Calculated properties

According to ωB97M-V/SMD//B3LYP-D4 with 12 explicit outer waters, the water-solvated [Hf(H2O)8]⁴⁺ cation (square antiprismatic, singlet) has a mean total intrinsic atomic orbital charge on the outer waters of 1.14 e.
According to ωB97M-V/SMD//B3LYP-D4 with 12 explicit outer waters, C7H6O2 in an aqueous medium (singlet, protonated at carboxyl O; ligand, in any protonation state: benzoate) has a mean total intrinsic atomic orbital charge on the outer waters of 0.05 e.
At the ωB97M-V/SMD//B3LYP-D4 with 12 explicit outer waters level, aqueous [Fe(OH)3(H2O)3] (octahedral, sextet) shows a mean total intrinsic atomic orbital charge on the outer waters of -0.11 e.
At the ωB97M-V/SMD//B3LYP-D4 with 12 explicit outer waters level, [PO3(OH)]2- (solvent: water) (four-coordinate tetrahedral, total spin 0) shows a mean total intrinsic atomic orbital charge on the outer waters of -0.61 e.
At the ωB97M-V/SMD//B3LYP-D4 with 12 explicit outer waters level, aqueous C4H3O5³⁻ (singlet; ligand, in any protonation state: L-malate) shows a mean total intrinsic atomic orbital charge on the outer waters of -1.01 e.
According to ωB97M-V/SMD//B3LYP-D4 with 12 explicit outer waters, the aqueous [Co(H2O)6]³⁺ ion (singlet octahedral complex) has a mean total intrinsic atomic orbital charge on the outer waters of 1.02 e.
According to ωB97M-V/SMD//B3LYP-D4 with 12 explicit outer waters, C3H8NO3⁺ dissolved in water (singlet, protonated at alcohol O, amine N and carboxyl O; ligand, in any protonation state: L-serinate) has a mean total intrinsic atomic orbital charge on the outer waters of 0.29 e.
At the ωB97M-V/SMD//B3LYP-D4 with 12 explicit outer waters level, aqueous [Cu(OH)4]²⁻ (square planar, doublet) shows a mean total intrinsic atomic orbital charge on the outer waters of -0.85 e.